MgZr6Al (P4/mmm), Ga substituting for Al, 1 in 4; OFR2 (remark: doubtful: it includes the strain energy of another functional's geometry); substitution energy: -0.09 eV
ScZr2Rh4Zn (R-3m), Au substituting for Zn, 1 in 4; hybrid DFT (HSE06) (remark: doubtful: it includes the strain energy of another functional's geometry); substitution energy: 0.26 eV
CuAl2-type iron digermanide, Os-for-Fe substitution, 1 in 8; PET-OMat-S (machine-learned potential); substitution energy: 0.44 eV
shcherbinaite (vanadium pentoxide), Cu-for-vanadium substitution, 1 in 8; hybrid DFT (HSE06) (remark: doubtful: it includes the strain energy of another functional's geometry); substitution energy: 11.46 eV
SrO2 (Cmcm), Y substituting for Sr, 1 in 12; hybrid DFT (HSE06) (remark: doubtful: it includes the strain energy of another functional's geometry); substitution energy: -1.80 eV
InIr2Zr (I4/mmm), Al-for-In substitution, 1 in 8; AM05 (remark: doubtful: it includes the strain energy of another functional's geometry); substitution energy: -1.10 eV
L21 AlFeCo2, Mn-for-Co substitution, 1 in 16; TM (remark: doubtful: it includes the strain energy of another functional's geometry); substitution energy: 1.15 eV
δ-Ni2Al3 (P-3m1), Ge-for-Ni substitution, 1 in 12; AM05 (remark: doubtful: it includes the strain energy of another functional's geometry); substitution energy: 1.85 eV
In4Ga4P3As5 (P3m1), Be substituting for Ga (site 3 of 4), 1 in 12; DFT-PBEsol; substitution energy: 0.62 eV
ZnHf2 (I4/mmm), Ta-for-Hf substitution, 1 in 18; DFT (r2SCAN); substitution energy: 0.66 eV
InZnGeAs3 (Cm), Bi-for-Zn substitution, 1 in 6; r²SCAN+SOC (remark: doubtful: it includes the strain energy of another functional's geometry); substitution energy: 2.46 eV
Rh3MnZr4 (P4/mmm), Ta-for-Zr substitution (8-fold site), 1 in 16; MACE-MPA-0 (machine-learned potential); substitution energy: 0.99 eV
CaBaTe4 (P4/nbm), Na-for-Ca substitution, 1 in 8; DFT (r2SCAN); substitution energy: 1.87 eV
GaIn2P2Sb (I-4m2), Pb-for-In substitution, 1 in 10; hybrid DFT (HSE06) (remark: doubtful: it includes the strain energy of another functional's geometry); substitution energy: 1.63 eV
kesterite copper zinc germanium sulfide, Hf-for-Cu substitution (site 1 of 2), 1 in 10; MACE-MPA-0 (machine-learned potential) (remark: doubtful); substitution energy: -0.48 eV
Pt4MgCa2Ge3 (C222), Cu-for-Pt substitution (site 2 of 3), 1 in 12; DFT (r2SCAN); substitution energy: 0.93 eV
NiVP (P-62m), Cu-for-Ni substitution, 1 in 9; DFT (r2SCAN); substitution energy: 1.14 eV
ZnHg2STe2 (I-4m2), Sb-for-S substitution, 1 in 5; r²SCAN+D4; substitution energy: 1.15 eV
Ir2RuSi2 (P-3m1), Pd-for-Ir substitution, 1 in 12; DFT (r2SCAN); substitution energy: -0.03 eV
PtSSe, Cl-for-Se substitution in a sheet, 1 in 12; AM05 (remark: doubtful: it includes the strain energy of another functional's geometry); substitution energy: 0.71 eV
La2PbI2 (P-3m1), Y substituting for La, 1 in 14; vdW-DF-cx (remark: doubtful: it includes the strain energy of another functional's geometry); substitution energy: 0.20 eV
Ga6Ti10N (P-31m), W-for-Ti substitution (site 2 of 3), 1 in 20; DFT (r2SCAN); substitution energy: 0.73 eV
AlNbZrC (P-3m1), Si-for-Al substitution, 1 in 8; hybrid DFT (HSE06); substitution energy: -0.22 eV
W3TaS3Se5 (P1), Re-for-W substitution (next to 1 S and 5 Se), 1 in 6; HSE06+D3(BJ) (remark: doubtful: it includes the strain energy of another functional's geometry); substitution energy: 0.61 eV
B2 RuV, Pb-for-vanadium substitution, 1 in 16; hybrid DFT (HSE06); substitution energy: 1.21 eV
Ga2Hf5Sb (Fmmm), Sn-for-Sb substitution, 1 in 4; PET-MAD-S 1.6 (machine-learned potential); substitution energy: 0.62 eV
Zr5Si3 (Fmmm), Al substituting for Si (9-fold site), 1 in 12; DFT-PBEsol; substitution energy: 1.57 eV
Pd5Ca4Ba (P4/mmm), Au-for-Pd substitution (13-fold site), 1 in 20; MACE-MPA-0 (machine-learned potential); substitution energy: -0.33 eV
pyrochlore calcium pyrotantalate, Er-for-Ca substitution, 1 in 8; DFT-PBEsol; substitution energy: -0.22 eV
AlInB4N6 (P3m1), Pb-for-Al substitution, 1 in 4; DFT (r2SCAN); substitution energy: 9.75 eV
Ag8Ni (I4/mmm), Pt-for-Ag substitution (next to 10 Ag and 2 Ni), 1 in 24; hybrid DFT (HSE06); substitution energy: -0.20 eV
LiCd2InTe4 (I-42m), Si substituting for In, 1 in 4; DFT (r2SCAN) (remark: doubtful); substitution energy: 2.14 eV